First-principles data

Mg2P2O7·2H2O (C2, monoclinic) | r²SCAN | magnetic moment 0.00 μB/atom
Li3Ni2In3O8 (C2, monoclinic) | r2SCAN+U | formation energy -1.80 eV/atom
CNSeI (Cmc21, orthorhombic) | r2SCAN+D4 | formation energy 0.46 eV/atom
Zn3Te2S (I-4m2) | r2SCAN+rVV10 | density 5.36 g/cm³ | energy above competing phases 52 meV/atom | cohesive energy 2.82 eV/atom
K2ThO3 (C2/c, monoclinic) | PBE | magnetic moment 0.00 μB/atom
Ca2Ni3 (P-3m1) | r²SCAN | formation energy -0.09 eV/atom
Cu3Si (Pm-3m) | r²SCAN | volume 11.6 Å³/atom
KVSe2 (Immm, orthorhombic) | r2SCAN+rVV10 | volume 29.1 Å³/atom